{"formula": "SrPdAs", "sg": "No. 194", "case": "Co at the Pd position, substituted fraction x = 1/8", "xc": "HSE12s", "remark": "doubtful", "density of states within about 0.4 eV of the Fermi level [states/eV per atom]": 0.244}
{"formula": "SrPd2Si2", "sg": "No. 139", "case": "(100) surface plane, t_film = 10.7 Å", "xc": "r²SCAN+SOC", "remark": "doubtful: it includes the strain energy of another functional's geometry", "surface energy [J/m2]": 1.08}
{"formula": "Rh2PtAl", "sg": "No. 119", "case": "In at the Al position, substituted fraction x = 1/8", "xc": "HSE03", "density of states within about 0.4 eV of the Fermi level [states/eV per atom]": 0.808}
{"formula": "In2GaP2Sb", "sg": "No. 8", "case": "(010) surface plane, t_film = 8.4 Å", "xc": "LDA", "electron affinity [eV]": 4.10}
{"formula": "phosphorus pentasulfide", "sg": "No. 15", "case": "As at the S position (site 2 of 3), substituted fraction x = 1/40", "xc": "r²SCAN+D3(BJ)", "net spin moment of the cell [μB]": 1, "largest spin moment on one atom [μB]": 0.138}
{"formula": "Pb2SnSTe2", "sg": "No. 156", "case": "(11-20) surface plane, t_film = 6.6 Å", "xc": "HSE06", "ionization energy [eV]": 4.80}
{"formula": "Cu2ZnSiS2Te2", "sg": "No. 5", "case": "Se at the S position, substituted fraction x = 1/8", "xc": "r²SCAN", "lattice constant a [Å]": 12.44, "lattice constant b [Å]": 5.626, "lattice constant c [Å]": 5.598, "mean distance from the doped site to its 4 nearest neighbours [Å]": 2.407, "change in volume per atom [%]": 1.058}
{"formula": "LaGaGe", "sg": "No. 156", "case": "Cu at the Ga position, substituted fraction x = 1/8", "xc": "r²SCAN", "lattice constant a [Å]": 4.229, "lattice constant c [Å]": 4.534, "mean distance from the doped site to its 3 nearest neighbours [Å]": 2.381, "change in volume per atom [%]": -1.343}
{"formula": "chalcopyrite beryllium silicon nitride", "xc": "SG4", "mean electron effective mass [m_e]": 0.35}
{"formula": "LuH2Br", "case": "neutral Lu vacancy in a sheet, 32-atom cell", "xc": "r²SCAN", "remark": "doubtful", "work function [eV]": 6.81}
{"formula": "Ca2MoO5", "sg": "No. 5", "case": "(100) surface plane, t_film = 8.6 Å", "xc": "HSE06", "computed smallest direct gap [eV]": 4.343}
{"formula": "MnNi5Ga2", "sg": "Fmmm", "xc": "r²SCAN", "net magnetic moment [μB/atom]": 0.65}
{"formula": "Sr2NiBiO6", "sg": "No. 139", "xc": "vdW-DF-C09", "density of states within about 0.4 eV of the Fermi level [states/eV per atom]": 0.534}
{"formula": "protactinium tetrachloride", "sg": "No. 141", "case": "(110) surface plane, t_film = 8.8 Å", "xc": "LDA+SOC", "remark": "doubtful", "work function [eV]": 5.20}
{"formula": "Ag5Cu", "case": "(010) surface slab, thickness ≈ 8 Å, indexed as {11-20} in the underlying hexagonal cell, Cd substituted for the outermost Ag", "xc": "BEEF-vdW", "work function [eV]": 4.10}
{"formula": "Y5ScIn2N2", "sg": "No. 139", "xc": "vdW-DF3-opt2", "remark": "doubtful: it includes the strain energy of another functional's geometry", "formation energy [eV/atom]": -1.15}